Computed values

Formula; Space group; measured; Method; Computed bandgap energy [eV]
orthorhombic SiO₂; Ibam; SiO2 (phase not stated): band gap 9.0 eV (indirect); DD-RSH-CAM; 10.79
In2GeSe; I-42d; -; G0W0 with spin-orbit coupling; 0.22
monoclinic NbTaSiTe₄; P2₁/c; -; HSE06; 0.36
orthorhombic PdOsZrHfSb₂; Pmm2; -; r2SCAN; 0.77
orthorhombic AlMoP; Fdd2; -; r2SCAN; 0.00
monoclinic IrCoSb₆; C2/m; -; r2SCAN; 0.10
trigonal HgTe₂; P3₂21; -; r2SCAN+rVV10; 1.04
trigonal Sr₂Al₂TiGeO₁₂B₂; P-3; -; HSE06; 4.37